DFT results

We ran harmonic transition-state theory on RPBE//rev-vdW-DF2 on the reaction Mo((CH3)3CN)2(N(CH3)2)2* + O* → Mo(CH3C(CH2)(CH3)N)((CH3)3CN)(N(CH3)2)2* + OH* on Mo(110) and found that its log10 k_fwd (s⁻¹ per site, unit coverages) at 200 °C is -1.3, its log10 k_fwd (s⁻¹ per site, unit coverages) at 300 °C is 1.1, its log10 k_fwd (s⁻¹ per site, unit coverages) at 400 °C is 2.9 and its log₁₀(k_−1/s⁻¹), reverse step, per site with θ = 1 for each reacting adsorbate, T = 300 °C is 10.1. We ran GGA-PBEsol on wurtzite AlN doped with 8.33% La on the cation sites ((0001) film, in-plane biaxial strain -1%, a single quasi-random Al44La4N48 configuration) (remark: not checked against measurements) and found that its unit-cell dimension a is 3.155 Å and its lattice constant c is 5.112 Å. When CaRh2P2 in I4/mmm, tetragonal (structure optimized with r2SCAN) is calculated with PBEsol + Boltzmann transport with a constant mean free path (remark: the same calculation in r2SCAN missed its lab check; so anisotropic that a polycrystal's value can lie far from the mean), the low-field ordinary Hall constant at 295 K for a field applied along the a direction (positive if hole-like) is 0.910 ×10⁻¹⁰ m³/C, the normal Hall coefficient at 295 K in a weak magnetic field parallel to c (negative for n-type conduction) is 2.23 ×10⁻¹⁰ m³/C and the orientation-averaged normal Hall coefficient at 295 K (low field, negative for n-type conduction) is 1.35 ×10⁻¹⁰ m³/C. We ran r²SCAN+rVV10 on the band of the Mo-O stretch of O bonded to two Hf and Mo (one mode per cell) at the reacting site after the step MoO2Cl2 → MoO2Cl* + Cl* on pristine m-HfO2(-111) surface (1.3 nm² per periodic cell) (remark: the product may have lower forms) and found that its mean length of the bonds involved in the stretch is 1.846 Å, its Cartesian force constant of the bonded pair projected onto the bond axis is 21.4 eV/Å² and its contribution of the assigned motion to the band is 79 %. When the gas-phase formation of Al(CH3)2Cl and SiH3Cl from AlH(CH3)2 and SiH2Cl2 via ligand exchange is calculated with ωB97M-V//ωB97X-D3(BJ), the ratio of the Eckart tunneling-corrected to the uncorrected rate constant for the highest TS at 100 °C is 1, the ratio of the Eckart tunneling-corrected to the uncorrected rate constant for the highest TS at 200 °C is 1, the ratio of the Eckart tunneling-corrected to the uncorrected rate constant for the highest TS at 300 °C is 1 and the ratio of the Eckart tunneling-corrected to the uncorrected rate constant for the highest TS at 400 °C is 1. We ran ωB97M-V/SMD//B3LYP-D4 on the first transition state in the aqueous cleavage of the Si-C bond of Si(OH)2F-CH2SiH3 (a cluster model of SiC or SiCO) by water (3 further explicit waters, in pure water, associative path; at this point: Si-O forms and 3 H transfers) and found that its Si-C Wiberg bond order (bond to the leaving group) is 0.72, its intrinsic atomic orbital (IAO) charge on the Si center is 1.82 e, its IAO charge on the leaving C is -1.12 e and its Wiberg bond index of the forming Si–O bond is 0.54. When magnesium-doped HfO2 in the polar Pca2_1 phase, Mg on 9.38% of cation sites with compensating V_O on 4.69% of O sites (mechanically free, single Hf29Mg3O61 SQS, monodomain, long axis as 1, polarization as 3, sign of P taken from the fluorite reference) is calculated with LDA (remark: not checked against measurements), the stiffness coefficient C44 is 61 GPa, the stiffness coefficient C55 is 46 GPa and the stiffness coefficient C66 is 94 GPa. We ran HSE06 on r²SCAN geometries (VASP) on substitutional S on the Ge site at the (111) intrinsic stacking fault in Ge in Fd-3m, cubic (q = 0) (remark: not checked against measurements; the reference site may not be converged; a lower structure may be missing) and found that its segregation energy at the site closest to the fault plane (negative = bound) is -0.280 eV. We ran one-shot HSE06 on r²SCAN+rVV10 orbitals and geometries on a free-standing (011) film of 8 cation layers cut from monoclinic (P21/c) Hf0.5Zr0.5O2 (Hf and Zr in alternate planes, with 3 H2O taken up on each face per 38 Å² cell) (remark: not checked against measurements; sensitive to the arrangement of H; the k-mesh can miss a band edge) and found that its E_vac − E_CBM(bulk) at the surface with the higher vacuum level is 1.24 eV and its electron affinity from the bulk CBM at the surface with the lower vacuum level is 1.20 eV. When gaseous ZrCl3(OiPr) (name: trichloro(isopropoxo)zirconium) is calculated with ωB97M-V//ωB97X-D3(BJ) (remark: not checked against measurements), the IE_v is 11.00 eV, the adiabatic ionization energy (AIE) is 10.10 eV, the EA_v is 0.24 eV, the AEA is 1.02 eV and the first VDE of the corresponding monoanion is 1.90 eV. When SrPd2As2 in I4/mmm, tetragonal (structure optimized with r2SCAN) is calculated with LAK + Boltzmann transport with a constant relaxation time (remark: the same calculation in r2SCAN missed its lab check on Hall coefficients for a constant mean free path; a component's sign depends on the scattering that is assumed), the low-field ordinary Hall constant at 295 K for a field applied along the a direction (positive if hole-like) is -0.138 ×10⁻¹⁰ m³/C, the normal Hall coefficient at 295 K in a weak magnetic field parallel to c (negative for n-type conduction) is -0.555 ×10⁻¹⁰ m³/C and the orientation-averaged normal Hall coefficient at 295 K (low field, negative for n-type conduction) is -0.277 ×10⁻¹⁰ m³/C. When P in an interstitial position in CuAl2 in I4/mcm, tetragonal (a further low-energy defect structure, host Al shifted out of lattice positions, 5 Al and 2 Cu around the P atom, which lies 1.54 Å from the closest ideal Al site) is calculated with r²SCAN, the QTAIM atomic charge q(P) is -2.16 e and the QTAIM atomic basin volume of P is 23.5 Å³.